First-principles data

With r²SCAN, we obtain for Mg4TeSe3 (R3m) a total magnetic moment per atom of 0.00 Bohr magnetons per atom.
Calculations on pyrophanite (MnTiO3) (No. 148) with Meep, on r²SCAN+U with the gap of HSE06 yield a wire grid polarizer contrast ratio at 248 nm of 9.9 dB and a transmission of the wire grid at 248 nm of 69 %.
Calculations on the (120) surface of AgCu2SbS4 (Pmn21) with r²SCAN yield a surface energy of 0.31 J/m².
Calculations on FeAlSi (No. 99) with r²SCAN yield a B0 of 116 GPa.